At the RPBE//rev-vdW-DF2 level, the bond-breaking step (CH3)2NNH2* → CH3N(CH2)NH2* + H* on iodine-precovered molybdenum (110), 5.3 I nm⁻² (1.12 nm² cell) (remark: the barrier may be too high, as the path starts above the reactants' lowest state; the reactant is unbound in this method, so this means little) shows an E_TS − E_IS, with the adsorbed reactant as initial state of 1.39 eV.